{"compound": "Fe3CoPt4", "space_group": "C2/m", "system": "+0.5% uniaxial strain along [001]", "method": "EAM (force field)", "volume [Å³/atom]": 13}
{"compound": "BiKO₆Ti₂", "space_group": "No. 123", "system": "at p = 10 GPa", "method": "PBEsol", "change in volume [%]": -4.675}
{"compound": "gaspéite (nickel carbonate)", "system": "(0001) in-plane biaxial strain of +1%", "method": "SevenNet-0 (machine-learned potential)", "energy relative to the unstrained cell [meV/atom]": 1.601, "mean in-plane stress, positive in tension [GPa]": 2.765}
{"compound": "CdO₆Zn₅", "space_group": "No. 8", "system": "uniaxially strained by +1.6% along [001], zero transverse strain", "method": "PBEsol", "mean distance to the nearest neighbour [Å]": 1.997, "shortest distance from O to its first shell of neighbours [Å]": 1.956, "longest distance from O to its first shell of neighbours [Å]": 2.186}